Computed values

Within r2SCAN with HSE06 band edges, Nb on Mo's site in AgMoO2(PO4) (P21/c) (site 4e at 0.38 0.6 0.13) (remark: further charges may be stable) is found to have a number of unpaired electrons in the 0 charge state of 1 and a number of unpaired electrons in the -1 charge state of 0.00.

A random alloy of GdTi₀.₂₅Sc₀.₇₅O₃ (Pnma, No. 62) was studied in r2SCAN+U, where its average Ti–O bond length equals 2.06 Å and its average Sc–O bond length equals 2.10 Å.

the CsMnI₃ (112̄0) surface (P6₃/mmc, No. 194) (top layer half a plane of CsMnI, then 2 I) was studied in r2SCAN+U+rVV10, where its energy of the lowest unoccupied surface state below the CBM equals 0.19 eV and its mean tensile surface stress (τ11 + τ22)/2 equals 0.1 N/m.

Within HSE06, a H–Se defect pair (Hᵢ–Se_{P}) in ZB InP (remark: shallow levels aren't counted) is found to have a maximum stable defect charge q of 2 e and a lowest charge at which the defect is stable of 0 e.